First-principles data

Crystal; Symmetry; Theory; B_0 [GPa]
monoclinic vanadium niobium oxide (V2Nb2O7); C2/m; PET-OMat-S (machine-learned potential); 93
tetragonal W-Cu compound WCu4; I4/m; DFT (PBEsol); 201
tetragonal Ru-Ir-Ni-Al compound RuIrNi3Al5; P4mm; PET-OMat-S (machine-learned potential); 178
orthorhombic Ta-Nb-Ru compound Ta2Nb2Ru5; Immm; PET-OMat-S (machine-learned potential); 227
inverse perovskite Yb3AlC; -; SevenNet-0 (machine-learned potential); 34
tetragonal Cr-Pd-Ag compound CrPd2Ag; P4/mmm; DFT (r2SCAN); 140
tetragonal europium copper phosphide (EuCu4P3); P4/mmm; hybrid DFT (HSE06); 99
tetragonal La-Rh-Pd-Bi compound La2Rh4PdBi3; P-4m2; DFT (r2SCAN); 107
Pb4SSeTe2; Fmmm; GFN1-xTB (tight binding); 99
monoclinic lanthanum indium germanide (La3In2Ge4); C2/m; PET-OMAD-S (machine-learned potential); 62
TiRu4In; F-43m; PET-OMat-S (machine-learned potential); 209
rhombohedral Fe-Ni compound FeNi6; R-3m; EAM (force field); 169